Simulation summary

crystal	space group	functional	result
Ni2GaGe	P21	DFT (r2SCAN)	unsigned quadrupole coupling constant (QCC) of Ge 34.2 MHz; highest NQR transition frequency for Ge 5.69 MHz
InCuBr4	P-42c	r²SCAN+rVV10	unsigned quadrupole coupling constant (QCC) of In 4.48 MHz; highest NQR transition frequency for In 0.724 MHz; Vzz at the Br nucleus 33.0 ×10²¹ V/m²; bromine electric field gradient (EFG) asymmetry parameter 0.72; unsigned quadrupole coupling constant (QCC) of Br 246 MHz; highest NQR transition frequency for Br 133 MHz
TaOIBrCl	C2/m	r²SCAN+rVV10	unsigned quadrupole coupling constant (QCC) of Cl 14.9 MHz; highest NQR transition frequency for Cl 8.18 MHz
Ga2Ca3Ge2	C2/m	DFT (r2SCAN)	unsigned quadrupole coupling constant (QCC) of Ge 48.4 MHz; highest NQR transition frequency for Ge 8.00 MHz
AlCu2La2	Immm	DFT (r2SCAN)	unsigned quadrupole coupling constant (QCC) of Cu 24.9 MHz; highest NQR transition frequency for Cu 12.4 MHz; Vzz at the Al nucleus 0.18 ×10²¹ V/m²; aluminum electric field gradient (EFG) asymmetry parameter 0.98; unsigned quadrupole coupling constant (QCC) of Al 0.655 MHz; highest NQR transition frequency for Al 0.174 MHz
AlZn2LaSi	Imm2	DFT (r2SCAN)	unsigned quadrupole coupling constant (QCC) of Al 6.79 MHz; highest NQR transition frequency for Al 1.84 MHz; Vzz at the Si nucleus 0.75 ×10²¹ V/m²; silicon electric field gradient (EFG) asymmetry parameter 0.20
Au2CuTi	Pmmm	DFT (r2SCAN)	unsigned quadrupole coupling constant (QCC) of Cu 4.37 MHz; highest NQR transition frequency for Cu 2.26 MHz
Fr4CuSb2Cl12	C2/m	r²SCAN+rVV10	unsigned quadrupole coupling constant (QCC) of Sb 94.3 MHz; highest NQR transition frequency for Sb 27.6 MHz